Calculated properties

ordered Ba0.8Ca0.2S (R-3m); r2SCAN+rVV10; computed least direct gap 2.67 eV
La2CuO4 (Cmce); r2SCAN meta-GGA; computed least direct gap 0.98 eV
Y2IrO6 (P2_1/c); r2SCAN meta-GGA; computed least direct gap 0.68 eV; computed band gap with spin-orbit coupling 0.57 eV
Li2CeMnCl8 (P2/m); r2SCAN+U+rVV10; computed least direct gap 0.42 eV
BeSiAsP (Cc); r2SCAN meta-GGA; computed least direct gap 1.35 eV
lithium niobate-type ZnGeO3; r2SCAN meta-GGA; computed least direct gap 2.46 eV
Cs3Al2Sb3 (P2_1/m); r2SCAN+rVV10; computed least direct gap 1.00 eV; computed band gap with spin-orbit coupling 0.98 eV
TlTaOBr4 (C2); r2SCAN+rVV10; computed least direct gap 2.03 eV; computed band gap with spin-orbit coupling 1.59 eV
S2I2O11 (P2_1/c); r2SCAN+rVV10; computed least direct gap 3.31 eV; computed band gap with spin-orbit coupling 3.25 eV
OsOBrCl (Imm2); r2SCAN+rVV10; computed least direct gap 0.66 eV; computed band gap with spin-orbit coupling 0.65 eV
Zr3SiO8 (I-42m); r2SCAN meta-GGA; computed least direct gap 4.69 eV
CsNa8B21O36 (I-4); r2SCAN meta-GGA; computed least direct gap 5.47 eV
K4SnO4 (P-1); r2SCAN meta-GGA; computed least direct gap 3.05 eV; computed band gap with spin-orbit coupling 2.98 eV
BaSe2O5 (P21/c); r2SCAN meta-GGA; computed least direct gap 3.94 eV
Ti3V2O9 (C2/c); r2SCAN+U; computed least direct gap 1.17 eV
SeOF (P1); r2SCAN+rVV10; computed least direct gap 2.99 eV